{"formula": "CaBiO2I (110) surface", "sg": "Cmcm", "case": "slab thickness = 20.9 Å", "xc": "HSE", "surface energy [J/m²]": 0.56}
{"formula": "Ta2Ni3 (100) surface", "sg": "P4/nmm", "case": "slab thickness = 9.4 Å", "xc": "LDA", "remark": "doubtful: it includes the strain energy of another functional's geometry", "surface energy [J/m²]": 3.27}
{"formula": "KNaC2 (010) surface", "sg": "Pnma", "case": "slab thickness = 10.9 Å", "xc": "r2SCAN+D3(BJ)-ATM", "surface energy [J/m²]": 0.56}
{"formula": "ZrPdSn (11-20) surface", "sg": "P6_3/mmc", "case": "slab thickness = 9.3 Å", "xc": "r²SCAN", "surface energy [J/m²]": 1.44}
{"formula": "Pt2AuZn7 (11-20) surface", "sg": "P3m1", "case": "slab thickness = 4.3 Å", "xc": "SevenNet-0 (machine-learned potential)", "surface energy [J/m²]": 0.72}
{"formula": "Sc3Pd2Zn3 (10-10) surface", "sg": "P-62m", "case": "slab thickness = 6.0 Å", "xc": "HSE", "remark": "doubtful: it includes the strain energy of another functional's geometry", "surface energy [J/m²]": 1.53}
{"formula": "LaInO (100) surface", "sg": "P4/nmm", "case": "slab thickness = 10.1 Å", "xc": "r²SCAN", "surface energy [J/m²]": 0.62}
{"formula": "Pd8Sn (110) surface", "sg": "I4/mmm", "case": "slab thickness = 5.9 Å", "xc": "LDA", "remark": "doubtful: it includes the strain energy of another functional's geometry", "surface energy [J/m²]": 2.11}
{"formula": "Cs2CuBrCl6 (100) surface", "sg": "I4/mmm", "case": "slab thickness = 3.7 Å", "xc": "PET-OMAD-S (machine-learned potential)", "surface energy [J/m²]": 0.12}
{"formula": "NbRu5Si4 (110) surface", "sg": "P4/mmm", "case": "slab thickness = 4.1 Å", "xc": "HSE", "remark": "doubtful: it includes the strain energy of another functional's geometry", "surface energy [J/m²]": 2.28}
{"formula": "tricalcium dinitride (10-11) surface", "sg": "P-3m1", "case": "slab thickness = 14.8 Å", "xc": "r2SCAN+D3(BJ)", "remark": "doubtful: it includes the strain energy of another functional's geometry", "surface energy [J/m²]": 0.98}
{"formula": "Pd5S2 (001) surface", "sg": "C2/c", "case": "slab thickness = 5.3 Å", "xc": "PET-OMAD-S (machine-learned potential)", "surface energy [J/m²]": 0.81}
{"formula": "RuIrCuAl (110) surface", "sg": "P4mm", "case": "slab thickness = 4.0 Å", "xc": "GGA-PBEsol", "surface energy [J/m²]": 2.33}
{"formula": "ScAu3 (001) surface", "sg": "Pmmn", "case": "slab thickness = 14.9 Å", "xc": "HSE", "remark": "doubtful: it includes the strain energy of another functional's geometry", "surface energy [J/m²]": 1.07}
{"formula": "KTlCu2Cl4 (010) surface", "sg": "I222", "case": "slab thickness = 7.4 Å", "xc": "PET-OMat-S (machine-learned potential)", "remark": "doubtful: the cells may differ in a second way, such as a distortion that only some of them made, so their differences needn't come from the stated change", "surface energy [J/m²]": 0.09}
{"formula": "Ti2Ru3Ni2Al3 (110) surface", "sg": "P4mm", "case": "slab thickness = 4.3 Å", "xc": "PET-OMat-S (machine-learned potential)", "surface energy [J/m²]": 2.03}
{"formula": "PdZrSb2 (100) surface", "sg": "P4/nmm", "case": "slab thickness = 8.5 Å", "xc": "r²SCAN", "surface energy [J/m²]": 0.99}
{"formula": "FePd2Cu (110) surface", "sg": "P4/mmm", "case": "slab thickness = 5.8 Å", "xc": "SevenNet-0 (machine-learned potential)", "surface energy [J/m²]": 1.31}
{"formula": "Y2Sc2CSn2 (100) surface", "sg": "I4/mmm", "case": "slab thickness = 11.2 Å", "xc": "MACE-MPA-0 (machine-learned potential)", "surface energy [J/m²]": 1.19}
{"formula": "LaPdAg2In4 (10-10) surface", "sg": "R-3m", "case": "slab thickness = 5.4 Å", "xc": "r²SCAN", "surface energy [J/m²]": 0.77}
{"formula": "MgNi4P2 (11-20) surface", "sg": "R-3m", "case": "slab thickness = 9.4 Å", "xc": "r²SCAN", "surface energy [J/m²]": 1.53}
{"formula": "SrGeF (11-20) surface", "sg": "R-3m", "case": "slab thickness = 4.1 Å", "xc": "r²SCAN", "surface energy [J/m²]": 0.62}
{"formula": "TiVRhGa (110) surface", "sg": "F-43m", "case": "slab thickness = 4.3 Å", "xc": "MACE-MPA-0 (machine-learned potential)", "surface energy [J/m²]": 1.73}
{"formula": "BaBe2N2 (101) surface", "sg": "I4/mcm", "case": "slab thickness = 4.7 Å", "xc": "HSE", "surface energy [J/m²]": 0.80}
{"formula": "HfRh2Al5 (100) surface", "sg": "I4/mmm", "case": "slab thickness = 4.1 Å", "xc": "r²SCAN", "surface energy [J/m²]": 2.01}
{"formula": "Sc2RhPd (110) surface", "sg": "P4/mmm", "case": "slab thickness = 6.8 Å", "xc": "GGA-PBEsol", "surface energy [J/m²]": 1.51}
{"formula": "CuGePSe (11-20) surface", "sg": "R3m", "case": "slab thickness = 13.4 Å", "xc": "PET-OMAD-S (machine-learned potential)", "surface energy [J/m²]": 0.56}
{"formula": "Ti5V3C2N2", "sg": "Cm", "case": "(010) surface, 10.2 Å film", "xc": "PET-OMat-S (machine-learned potential)", "surface energy [J/m²]": 2.20}
{"formula": "Te", "sg": "Pm-3m", "case": "(110) surface, 8.9 Å film", "xc": "HSE", "remark": "doubtful: it includes the strain energy of another functional's geometry", "surface energy [J/m²]": 0.34}
{"formula": "Cu2InSn", "sg": "Pmmn", "case": "(100) surface, 8.1 Å film", "xc": "HSE", "remark": "doubtful: it includes the strain energy of another functional's geometry", "surface energy [J/m²]": 0.87}
{"formula": "Pd6InBi2", "sg": "P-62m", "case": "(10-10) surface, 13.0 Å film", "xc": "MACE-MPA-0 (machine-learned potential)", "surface energy [J/m²]": 0.87}
{"formula": "Nb2Co3Al (10-10) surface", "sg": "P6_3/mmc", "case": "slab thickness = 8.4 Å", "xc": "MACE-MPA-0 (machine-learned potential)", "surface energy [J/m²]": 2.48}